First-principles data

hexagonal Cs<sub>3</sub>CuO in P6<sub>3</sub>/mmc, hexagonal by DFT (r2SCAN) => m<sub>e</sub>* 0.56 m_0
AlIn2Ga3P6 in Cm by DFT-PBE (remark: doubtful) => m<sub>e</sub>* 0.23 m_0
orthorhombic Cs<sub>2</sub>AgInBr<sub>3</sub>Cl<sub>3</sub> in Fmm2, orthorhombic by WC (remark: doubtful: the gap is so narrow that the bands may be inverted) => m<sub>e</sub>* 0.20 m_0
MgZnIn4O8 in F-43m by AM05 => m<sub>e</sub>* 0.20 m_0
rhombohedral YLuO<sub>3</sub> in R3c, rhombohedral by DFT-PBEsol => m<sub>e</sub>* 0.43 m_0
Cd3F2Br4 in I4/mmm by DFT-PBE => m<sub>e</sub>* 0.26 m_0
triclinic ordered Sn<sub>0.1</sub>Ge<sub>0.1</sub>Si<sub>0.8</sub> in P1, triclinic by AM05 (remark: doubtful) => m<sub>e</sub>* 0.26 m_0
monoclinic ordered In<sub>0.5</sub>Al<sub>0.5</sub>As in Cm, monoclinic by PBEsol+D3(BJ) => m<sub>e</sub>* 0.05 m_0
Ti2CO2 in I-4m2, sheet, 3 layers by PBE+D3(BJ) => m<sub>e</sub>* 0.47 m_0
CsRbPb2Sn2O7 in P3 by DFT-PBE => m<sub>e</sub>* 0.88 m_0
InGaS2 in R3m by DFT (LDA) => m<sub>e</sub>* 0.15 m_0
monoclinic Sn<sub>3</sub>SiGe<sub>2</sub>O<sub>12</sub> in P2, monoclinic by DFT-PBE => m<sub>e</sub>* 0.44 m_0
monoclinic HfSSe in C2/m, monoclinic, sheet, N = 2 layers by PBE+D3(BJ) => m<sub>e</sub>* 0.32 m_0
InGaO3 in R3c by DFT-PBE => m<sub>e</sub>* 0.16 m_0
orthorhombic BaSrOI<sub>2</sub> in Ima2, orthorhombic by DFT-PBE => m<sub>e</sub>* 0.56 m_0
cubic tin dioxide in Pa-3, cubic by DFT-PBE => m<sub>e</sub>* 0.11 m_0 [experiment: SnO2 (P42/mnm): electron mass 0.3 m_e (density-of-states)]